{"compound": "O15 Sr5 Ta4", "space_group": "P-3m1", "method": "GAM", "remark": "doubtful: it includes the strain energy of another functional's geometry", "formation energy [eV per atom]": -2.61}
{"compound": "Cd1 Mg2 O5 Zn2", "space_group": "C2", "method": "MACE-MPA-0 (machine-learned potential)", "formation energy [eV per atom]": -1.95}
{"compound": "LaRhNiSnAs", "space_group": "P4/nmm", "method": "HSE06", "remark": "doubtful: it includes the strain energy of another functional's geometry", "formation energy [eV per atom]": -0.97}
{"compound": "Y8ZnAl2", "space_group": "C2/m", "method": "PBEsol", "formation energy [eV per atom]": -0.19}